Computed values

Calculations on Re3MoS4Te4 (#160) with MACE-MPA-0 (machine-learned potential) yield a ΔHf of -0.47 eV atom⁻¹.
With N12, we obtain for Y2Pt3PdSn2 (#156) a ΔHf of -0.99 eV atom⁻¹.
Calculations on Bi2SnTeSe4 (#1) with OFR2 (remark: doubtful: it includes the strain energy of another functional's geometry) yield a ΔHf of -0.20 eV atom⁻¹.
With HSE06+D3(BJ), we obtain for C6H3I2NO3 (P-1) (remark: doubtful: it includes the strain energy of another functional's geometry) a ΔHf of -0.15 eV atom⁻¹.
Calculations on CaMnAsH (#129) with PET-OMat-S (machine-learned potential) yield a ΔHf of -0.62 eV atom⁻¹.
With hybrid DFT (HSE06), we obtain for Hf2MoPt (#123) a ΔHf of -0.68 eV atom⁻¹.
With MACE-MPA-0 (machine-learned potential), we obtain for VFeCoNi (Pmmm) a ΔHf of -0.18 eV atom⁻¹.
With hybrid DFT (HSE06), we obtain for Hf2InN (P63/mmc) (remark: doubtful: it includes the strain energy of another functional's geometry) a ΔHf of -1.14 eV atom⁻¹.